First-principles data

r²SCAN+rVV10 gives the reaction AlMe2(OiPr) → AlMe(OiPr)* + Me* (dissociative adsorption) on bare α-Al2O3(0001) (slab area 1.37 nm² per cell) a pre-reaction HOMO level of the slab relative to E_vac of -6.70 eV, an E_LUMO of the slab vs. vacuum (before the step) of -1.34 eV and a change in the supercell's outward dipole moment upon forming the adsorbed products from the surface before the step of 0.36 e Å.

r²SCAN gives the Be(Ga)–V(O) pair in β-gallia (charge state +1, O site with 3 Ga neighbours at 1.84–1.94 Å and Ga site with 4 O neighbours at 1.84–1.87 Å) an O Bader charge averaged over 2 atoms located 1.9 Å from the center of the defect of -1.43 e, a Bader effective charge of an individual O atom at a distance of 2.2 Å from the defect center of -1.45 e, a Ga Bader charge averaged over 2 atoms located 3.0 Å from the center of the defect of 1.92 e, a Ga Bader charge averaged over 2 atoms located 3.1 Å from the center of the defect of 1.94 e, an O Bader charge averaged over 2 atoms located 3.1 Å from the center of the defect of -1.29 e and a Bader effective charge of an individual O atom at a distance of 3.7 Å from the defect center of -1.30 e.

r²SCAN-D4//ωB97X-D3(BJ) predicts that the gas-phase ligand-exchange reaction BH(CH3)2 + AlH3 → BH2CH3 + AlH2(CH3) (remark: not checked against measurements) has a heat of reaction ΔH at 298 K of 11.1 kJ mol⁻¹.

RPBE on rescaled rev-vdW-DF2 geometries gives outward diffusion of N at the Al-terminated NiAl(100) surface (the most weakly bound atom of an adsorbed layer of 10.6 N atoms/nm² (7 per cell), with the others left on the surface, from its most stable site 2.15 to 4.3 Å deep to that up to 2.15 Å deep) (remark: not checked against measurements; not the effective barrier, as the route passes a lower minimum that would trap the atom) an energy of the saddle point relative to the starting site, without zero-point energy of 2.74 eV.

r²SCAN gives an unsupported nanowire of diameter 1.52 nm with its axis along [100], made of AlSc in Pm-3m (32 atoms per unit cell, composition Al16Sc16, T = 300 K, transport along the wire axis, projected onto atomic spheres) (remark: magnetic here, unlike the bulk, perhaps spuriously) a relative contribution of under-coordinated atoms to the ballistic conductance of 67.0 %.

r²SCAN molecular dynamics gives the recoil ejection of O from the surface of fluorinated bixbyite Y2O3(111), with 9.3 F per nm² (individual trajectory of oxygen recoiling perpendicularly outward from 0.35 Å below the slab's highest atom, initial kinetic energy 10.97 eV, 3 O–Y bonds to the surface, 0 K, 1.94 nm² cell) a restoring force F acting on the recoiling O atom at 50.41 fs of 0.55 eV/Å and a restoring force F acting on the recoiling O atom at 62.06 fs of 0.37 eV/Å.

r²SCAN on HSE06 geometries predicts that the N(O)–Zr(La) pair in hexagonal lanthanum(III) oxide (charge +1, spin 1/2, on the O site with 6 La at a mean 2.73 Å, about C1 symmetry, nucleus: N with 1 Zr at 2.34 Å, 5 La at 2.64 to 3.26 Å and 1 O at 2.65 Å, part of the defect and with the most spin) (remark: this charge is never the stable one) has a ¹⁴N quadrupole coupling constant e²qQ/h of 5.53 MHz and a ∫(ρ↑ − ρ↓) dV over the atom's Voronoi cell of 0.838 electrons.

HSE gives the N(Se)–P(Se) pair in 2H-tungsten(IV) selenide (2H polytype, at the measured lattice, charge 0, C1 symmetry, local vibrational mode: the 3rd highest of 7) an ω_harm of 569 cm-1.

PBE0-D3(BJ)/SMD//B3LYP-D4 gives water-induced Ge–O bond scission in aqueous Ge(OGeH3)2(OH)-OGeH3 (a molecular model of GeO2) (extra explicit H2O: 3, medium: pure water, mechanism: associative) (remark: this method missed its lab check) a Gibbs energy of activation at 25 °C taken as the largest increase from the reactants or any preceding minimum of 64.2 kJ mol⁻¹ and a log10(k_Eyring/s⁻¹) per bond at 25 °C in pure water of 1.5.

PBEsol with a finer k-mesh on r²SCAN+rVV10 geometries gives a wurtzite Al0.67Sc0.33N(0001) film sandwiched between two Pt(111) electrodes under short-circuit boundary conditions (8 cation planes thick, ordered alloy with zigzag chains of the rarer cation, fcc Pt strained to fit the film, abrupt single-domain model, with 1 N removed and 1 O added for each outermost cation at its top interface, at the bottom electrode) (remark: the same calculation in r2SCAN+rVV10 missed its lab check; a band edge is near the Fermi level in r2SCAN+rVV10, so carriers may spill into the film; includes any change in the interface's bonding) a ΔφBn on switching P from pointing toward the electrode to pointing away from it of -0.58 eV.

HSE predicts that nitrogen incorporated in place of oxygen in an amorphous InGaZnO4 network quenched at 270 kelvin per picosecond (avg. over sites) (remark: a learned potential made the glass; not checked against measurements, and a related check on crystals missed; a single hole may be bound too weakly) has an effective correlation energy U of -0.16 eV.

r²SCAN+rVV10 predicts that the band of the antisymmetric Hf-Cl stretch of Cl bonded to Hf (one mode per cell) at the reacting site after the step Mg-O-H* + HfCl4 → Mg-O-HfCl3* + HCl (earlier: MgCp2 binds at O-H and loses Cp as CpH, then H2O replaces the grafted group's Cp with OH, releasing CpH) on α-cristobalite SiO2(101) with a single-silanol density of 4.9 nm⁻² (supercell cross-section 1.6 nm²) (remark: the product may have lower forms) has a d_avg of the bonds involved in the stretching mode of 2.333 angstrom and a longitudinal Cartesian force constant between the bonded atoms of 15.2 eV/Å².

r²SCAN gives 1L AgBiP2S6 (CuInP2S6 prototype) (upward-pointing dipole, relaxed from a polar starting structure) (remark: not checked against measurements; it has no polar well) an E_VBM − E_vac (top side) of -6.317 eV and an energy of the conduction band bottom with the top-side vacuum level set to zero of -4.080 eV.

r²SCAN gives the P(Si)–P(Si) pair in zircon-type hafnium orthosilicate (defect charge of 0) a Bader effective charge of an individual O atom at a distance of 1.4 Å from the defect center of -1.45 e, a Bader effective charge of an individual O atom at a distance of 1.6 Å from the defect center of -1.46 e, a Bader effective charge of an individual O atom at a distance of 2.1 Å from the defect center of -1.20 e, an O Bader charge averaged over 2 atoms located 2.4 Å from the center of the defect of -1.48 e, an O Bader charge averaged over 2 atoms located 2.7 Å from the center of the defect of -1.46 e and a Bader effective charge of an individual Hf atom at a distance of 2.8 Å from the defect center of 2.72 e.

HSE06 (partly with r²SCAN force constants) + T-matrix predicts that the point defect Pt(C) in 3C-carborundum in F-43m (+1 charge state with 1 unpaired e⁻) (remark: not checked against measurements; the defect's scattering is probably a little low; a charged defect's resonance can depend on the cell's size; leaves out scattering by the defect's spin or reorientation; from a small supercell, whose images affect the defect strongly) has a minimum resonant phonon-scattering frequency, sharp or broad, from the phase shifts δ(ω) of 2.6 THz.

B3LYP-D4/C-PCM predicts that the first transition state in the aqueous cleavage of the Si-O bond of Si(OH)3-OH by OH⁻ (no further explicit waters, etchant at 1 mol/L, associative path; at this point: Si-O forms) has a distance between the central Si and the leaving O of 1.657 angstrom, an imag. freq. (abs. value) of 196 cm-1, a length of the partially formed Si-O bond of 2.404 angstrom and an attack angle relative to the bond to the leaving group of 77 deg.

GGA-PBEsol predicts that Sn diffusion along the coincidence interface of Cu(111) with Si-terminated 3C-SiC(111) (matched at 13:9 surface cells, rotated by 13.9°, SiC strained by -1.4% and -1.4%) (remark: the same calculation in r2SCAN missed its lab check; an idealized interface) has an Em of the substitutional Sn–Cu vacancy pair along [-101] of 0.95 eV and an Em of the substitutional Sn–Cu vacancy pair along [1-21] of 0.95 eV.

GGA-PBEsol predicts that Y:Hf0.25Zr0.75O2 in the antipolar Pbca phase, 12.5 cation% Y, with compensating V_O on 3.12% of O sites (0 GPa, Zr21Hf7Y4O62 quasirandom supercell, single configuration) has a pseudocubic lattice parameter, shortest axis of 5.063 angstrom, an intermediate pseudocubic lattice constant of 5.125 angstrom and a longest pseudocubic lattice parameter of 5.253 angstrom.

optB88-vdW//rev-vdW-DF2 gives HCOOH* → HCOO* + H* on Rh(211) already carrying 5.6 × 10¹⁴ Cl adatoms/cm² (cell cross-section 1.07 nm^2) (remark: the same calculation in rev-vdW-DF2 missed its lab check on clean surfaces' barriers; any barrier to entering the layer is left out) an apparent activation barrier, referenced to the gas-phase reactant of -0.01 eV.

RPBE gives a 4-atom Re cluster on bare ZrN(100) (lowest form found, unreacted with the surface) (remark: the same calculation in r2SCAN+rVV10 missed its lab check; the program warned about an electronic state) an energy to remove one atom from the cluster as an isolated adatom of 2.67 eV.

harmonic transition-state theory on rev-vdW-DF2 predicts that the reaction IrF6* → IrF5* + F* on Si-terminated IrSi(011) (axes b < a < c) precovered with 7.6 Si per nm² (cell cross-section 1.57 nm^2) (remark: this method missed its lab check on clean surfaces' barriers; the surface itself rearranges; an adsorbed state may be short-lived; it may split as it lands; may be too fast, as any rise to the separated fragments isn't counted; further bonds break past the saddle) has a log10 kf(200 °C) in s⁻¹ of 12.2, a log10 kf(300 °C) in s⁻¹ of 12.4 and a log10 kf(400 °C) in s⁻¹ of 12.5.

RPBE on r²SCAN geometries gives vacancy-mediated migration of Sn in molybdenum hemicarbide (Mo2C) in Pbcn (Mo-site substitution plus Mo vacancy, a < c < b cell convention) (remark: the same calculation in r2SCAN missed its lab check) an Ea for diffusion at constant cv of 2.38 eV.

ωB97X-D3(BJ) gives the gas-phase silylation MoBr4 + SiHCl3 → Mo(SiCl3)Br3 + HBr a ΔrS(298 K, 1 bar) of -16.1 J/(mol K) and a zero-point energy correction to the reaction enthalpy of -6.8 kJ mol⁻¹.

TASK on r²SCAN+rVV10 geometries gives a short-circuited TiN(111)/Hf0.5Zr0.5O2(001)/TiN(111) capacitor with a polar Pca2_1 film and Ti-terminated electrodes (8 cation planes thick, ordered alloy, rock-salt TiN strained to the film, abrupt single-domain model, polarization relative to cubic fluorite, Ru in place of the metal of the electrode's first plane at the top interface, polarized away from the top interface) (remark: not checked against measurements; the film became distorted at an interface) an out-of-plane electric field Ez inside the film (negative if antiparallel to P) of -6.6 MV/cm.

GGA-PBEsol gives I randomly substituted for Mo in molybdenum (Mo) in Im-3m (3.0 defects per 100 lattice sites) a density of 10.5 g cm⁻³ and a volume change relative to the perfect crystal with the same number of lattice sites (uncertainty at least 0.5 percentage points) of 0.9 %.

r²SCAN+rVV10 gives lutetium-doped Hf0.5Zr0.5O2 in the polar Pca2_1 phase, Lu on 6.25% of cation sites with compensating V_O on 1.56% of O sites ((111) film with εxx = εyy = -2% in the film plane, one Hf15Zr15Lu2O63 SQS supercell, homogeneous reversal, former spacer layers carrying the polarization afterwards and former polar layers acting as spacers) a volume per cation site (TS) of 33.23 Å3 and a theoretical energy gap (at the transition state) of 4.10 eV.

PBEsol on HSE06 geometries gives Mn on Ga's site next to Si on Ga's site in wurtzite GaN in P63mc (charge +1, spin 2, about Cs symmetry, nucleus: Ga with 4 N at 1.94 to 1.98 Å, 3.19 Å from the atom with the most spin) (remark: the isotropic part lacks core polarization) an isotropic hyperfine parameter a(⁶⁹Ga) of 14.6 MHz and a ⁶⁹Ga anisotropic hyperfine parameter b (A∥ = a + 2b) of 0.78 MHz.

RPBE//r²SCAN+rVV10 gives the reaction O-H* + SiH(NMe2)3 → O-SiH(NMe2)2* + HNMe2 (first ligand exchange) on hydroxylated wurtzite ZnO(10-10), with 3.0 terminal OH, 3.0 bridging OH and 3.0 H2O per nm² (1.34 nm² cell) (remark: r2SCAN+rVV10 missed its lab check on barriers; a higher saddle may lie on the way; a lower path may exist) a barrier height referenced to the adsorbed state of 1.43 eV and an ETS − E(separated reactants) of 1.91 eV.

ωB97M-V/C-PCM//B3LYP-D4 gives the oxidative reaction between the ClO⁻ ion and the Si–H bond of SiH(GeH3)2–H (model cluster for SiGe) in aqueous medium (3 extra explicit H2O, [etchant] = 1 M, multistep oxidation pathway) (remark: this method missed its lab check; the change with temperature is unreliable; only the oxidant's O transfer was searched, and its Cl transfer may be much faster) a base-10 logarithm of the per-bond Eyring rate in s⁻¹ at 80 °C and an etchant concentration of 1 mol L⁻¹ of -2.0.

r²SCAN+rVV10 + spin-orbit coupling predicts that F on Se's site in free-standing monolayer SnSe (puckered) (remark: one charge is never the lowest in HSE06 (negative U); such values missed their lab check) has a (0/+1) defect level above the top of the valence band of 1.00 eV, a (0/+1) defect level below the bottom of the conduction band of 0.30 eV, a (+1/0) charge transition level relative to the vacuum level of -3.65 eV, a (−1/0) defect level above the top of the valence band of 0.83 eV, a (−1/0) defect level below the bottom of the conduction band of 0.47 eV and a (0/-1) charge transition level relative to the vacuum level of -3.81 eV.

HSE06-D3(BJ)//r²SCAN+rVV10 gives the reaction N-H* + W(NtBu)2(NMe2)2 → N-W(NtBu)(NHtBu)(NMe2)2* (addition across a double bond) on (0001) face of β-Si3N4 bearing 6.0 NH2 and 6.0 NH per 100 Å² (slab area 1.50 nm² per cell) (remark: not checked against measurements) a reactant Ead (negative for exothermic adsorption) of -0.92 eV, a ΔE_rxn (separated reactants → product) of 0.00 eV and an energy of reaction from the separated reactants to the product, minimized over the sites tried of -0.31 eV.

r²SCAN ΔSCF on HSE06 geometries predicts that an O atom (bonded to 2 Ge at 1.75 to 1.78 Å with an angle of 135°; 3.6 Å from the defect's centre; 0.8 Å into the amorphous GeO2 from the interface) at a Ge dangling bond (backed by three Ge) (charge -1; 1.3 Å into the Ge from the interface) in a stack of GeO2 on Ge(001) (remark: atoms' shifts narrowly missed their lab check; one small model of the interface) has a core-level shift (CLS) of O 1s from its mean binding energy inside the pristine (defect-free) amorphous GeO2 of -1.54 eV.